| crystal | symmetry | case | theory | result |
|---|---|---|---|---|
| double perovskite Mn$_{2}$NdBaO$_{6}$ | - | - | r2SCAN+U | atomic volume 12 Å3/atom |
| ZnPtNiCa$_{2}$ | Imm2 | - | r2SCAN | mean atoms-in-molecules (AIM) basin volume for Ca 14.1 Å³; mean atoms-in-molecules (AIM) basin volume for Ni 20.9 Å³; mean atoms-in-molecules (AIM) basin volume for Pt 30.2 Å³; mean atoms-in-molecules (AIM) basin volume for Zn 20.1 Å³ |
| C$_{8}$H$_{10}$N$_{4}$Se$_{2}$ | C2/c | - | r2SCAN+rVV10 | minimum carbon–hydrogen bond distance d$_{min}$ 1.08 Å; minimum carbon–nitrogen bond distance d$_{min}$ 1.33 Å; minimum carbon–selenium bond distance d$_{min}$ 1.88 Å |
| VNpCaO$_{6}$ | P2$_{1}$/c | Np-237 Moessbauer spectrometry | r2SCAN | Np isomer shift relative to NpAl$_{2}$ -24 mm/s |
| RuRb$_{2}$Cs$_{2}$O$_{4}$ | C2/m | - | r2SCAN | VB1–VB2 splitting in the spin channel of the VBM 0.00 eV |
| C$_{10}$H$_{12}$Br$_{4}$Cl$_{2}$CuN$_{2}$O | P$\bar{1}$ | - | r2SCAN+rVV10 | mean atoms-in-molecules (AIM) basin volume for N 13.3 Å³; mean atoms-in-molecules (AIM) basin volume for H 4.6 Å³; mean atoms-in-molecules (AIM) basin volume for Cu 14.4 Å³; mean atoms-in-molecules (AIM) basin volume for C 10.4 Å³; mean atoms-in-molecules (AIM) basin volume for O 20.3 Å³; mean atoms-in-molecules (AIM) basin volume for Br 37.9 Å³ |
| TiRuGe | Ima2 | - | r2SCAN | resistivity–mean free path product along the worst axis 85.7 ×10⁻¹⁶ Ω m² |
| C$_{10}$H$_{8}$F$_{5}$O$_{4}$Re | P$\bar{1}$ | - | r2SCAN+rVV10 | electron effective mass m$_{n}$* (density of states) 14 mₑ; conduction band effective density of states N$_{c}$ at 300 K 1.2e+21 cm⁻³; energy separation between the two lowest conduction bands 0.08 eV; DOS effective mass m*$_{DOS}$ (holes) 20 mₑ; 300 K effective density of valence-band states N$_{V}$ 2.2e+21 cm⁻³; energy separation ΔE to the next valence band 0.00 eV |
| B$_{2}$AsP | I$\bar{4}$2d | - | r2SCAN shifted to the HSE06 gap | refractive index at 589 nm (E ⊥ c) 3.08; n$_{c}$(589 nm) 3.07 |
| Mg6PtBi2 | P-62m | - | r2SCAN | resistivity–mean free path product along the worst axis 21.5 ×10⁻¹⁶ Ω m² |
| K2Na2HgP2 | R-3m | - | r2SCAN+rVV10 | atomic volume 31 Å3/atom |
| GaInMgSc | Pmmm | - | r2SCAN | bulk modulus 69 GPa |
| Nb$_{2}$ScC$_{3}$ | Pnma | - | r2SCAN | shear elastic modulus 201 GPa; modulus of elasticity 482 GPa; Poisson's coefficient ν 0.20; ρ$_{calc}$ 6.42 g/cc; bulk modulus (K) 266 GPa; universal anisotropy index A^U 0.04 |
| Cr$_{14}$MoV | Cmmm | - | r2SCAN | Drude plasma energy ħΩ_p 3.46 eV; √⟨v_F²⟩ 5.62 ×10⁵ m/s; interconnect figure of merit ρλ 24.1 ×10⁻¹⁶ Ω m²; ω$_{p}$,min 3.22 eV; maximum plasma frequency 3.69 eV; product of bulk resistivity and mean free path (ρ$_{0λ}$) along the optimal axis 20.5 ×10⁻¹⁶ Ω m² |
| AgLi$_{5}$Cl$_{6}$ | C2/m | - | r2SCAN | electron effective mass m$_{n}$* (density of states) 0.59 mₑ; conduction band effective density of states N$_{c}$ at 300 K 1.1e+19 cm⁻³; energy separation between the two lowest conduction bands 1.47 eV; hole effective mass 1.7 mₑ; DOS effective mass m*$_{DOS}$ (holes) 2.3 mₑ; 300 K effective density of valence-band states N$_{V}$ 9e+19 cm⁻³ |
| Al$_{3}$Au$_{2}$NiZr$_{3}$ | P$\bar{6}$2m | - | r2SCAN | 4d-projected electron count per Zr site in the occupied bands 3.1; Zr 4d-band center vs. E$_{F}$ (occupied states) -2.25 eV; 3d-projected electron count per Ni site in the occupied bands 8.8; Ni 3d-band center vs. E$_{F}$ (occupied states) -2.55 eV; 5d-projected electron count per Au site in the occupied bands 9.4; Au 5d-band center vs. E$_{F}$ (occupied states) -5.75 eV |
| Ni$_{2}$La$_{2}$GeAs | P$\bar{6}$m2 | - | r2SCAN | minimum nickel–arsenic bond distance d$_{min}$ 2.40 Å; minimum nickel–germanium bond distance d$_{min}$ 2.40 Å; minimum lanthanum–nickel bond distance d$_{min}$ 3.19 Å |
| CrMn$_{2}$Ge | F$\bar{4}$3m | - | r2SCAN | real dielectric function ε$_{1}$(633 nm) 3.3; dielectric loss factor ε″ at 633 nm wavelength 13 |
| SnCs$_{2}$O$_{2}$ | P2$_{1}$2$_{1}$2$_{1}$ | - | r2SCAN+rVV10 | minimum tin–oxygen bond distance d$_{min}$ 2.00 Å; minimum cesium–oxygen bond distance d$_{min}$ 2.94 Å |
| RbMnAsCl6 | P312 | - | r2SCAN+U+rVV10 | minimum arsenic–chlorine bond distance d$_{min}$ 2.50 Å; minimum manganese–chlorine bond distance d$_{min}$ 2.53 Å; minimum rubidium–chlorine bond distance d$_{min}$ 3.23 Å |
| AlCdCuTe$_{3}$ | Cm | - | r2SCAN+rVV10 | elastic constant C$_{11}$ 89.6 GPa; elastic constant C$_{12}$ 30.2 GPa; elastic constant C$_{13}$ 37.7 GPa; elastic constant C$_{22}$ 84.9 GPa; elastic constant C$_{23}$ 39.5 GPa; elastic constant C$_{33}$ 80.2 GPa |
| YCaTe$_{2}$ | R$\bar{3}$m | - | r2SCAN+rVV10 | Ca 3d partial density of states at the Fermi level per eV per Ca atom 0.29; Y 4d partial density of states at the Fermi level per eV per Y atom 1.11; Te 5s partial density of states at the Fermi level per eV per Te atom 0.004; Te 5p partial density of states at the Fermi level per eV per Te atom 0.064 |
| CuRh$_{2}$Zr | P4/mmm | - | r2SCAN | shear elastic modulus 86.4 GPa; modulus of elasticity 227 GPa; Poisson's coefficient ν 0.31; ρ$_{calc}$ 10.1 g/cc; bulk modulus (K) 200 GPa; universal anisotropy index A^U 0.38 |
| RuHfSc$_{4}$ | P4/mmm | - | r2SCAN | atomic volume 22 Å3/atom |
| Zn$_{2}$SrBa$_{2}$ | Cmmm | - | r2SCAN | atomic volume 42 Å3/atom |
| paracelsian-type Ga$_{2}$SrSi$_{2}$O$_{8}$ | - | - | r2SCAN | elastic constant C$_{44}$ 48.4 GPa; elastic constant C$_{55}$ 30.3 GPa; elastic constant C$_{66}$ 40.8 GPa; elastic constant C$_{15}$ -5.5 GPa; elastic constant C$_{25}$ -3.9 GPa; elastic constant C$_{35}$ 1.7 GPa |
| V$_{3}$Tl$_{2}$KF$_{12}$ | R$\bar{3}$m | - | r2SCAN+U | E$_{form}$ -3.0 eV/atom |
| ZrI$_{5}$ | P$\bar{1}$ | - | r2SCAN+rVV10 | mean atoms-in-molecules (AIM) basin volume for Zr 14.6 Å³; mean atoms-in-molecules (AIM) basin volume for I 46.9 Å³ |
| CuAu5 | Amm2 | - | r2SCAN | mean atoms-in-molecules (AIM) basin volume for Cu 11.8 Å³; mean atoms-in-molecules (AIM) basin volume for Au 17.7 Å³ |
| AgLaBaSe$_{3}$ | Cmcm | - | r2SCAN+rVV10 | minimum silver–selenium bond distance d$_{min}$ 2.63 Å; minimum lanthanum–selenium bond distance d$_{min}$ 3.00 Å; minimum barium–selenium bond distance d$_{min}$ 3.24 Å |
| AuAg$_{5}$F$_{4}$ | Cm | - | r2SCAN shifted to the HSE06 gap | n (λ = 589 nm, E at 40° to a) 2.59; refractive index n along [010] at λ = 589 nm 2.61; principal index of refraction at λ = 589 nm with vibration direction 17° from c 2.91 |
| Zn$_{4}$Cu$_{2}$Pt | I4/mmm | - | r2SCAN | minimum copper–zinc bond distance d$_{min}$ 2.59 Å; minimum platinum–zinc bond distance d$_{min}$ 2.59 Å |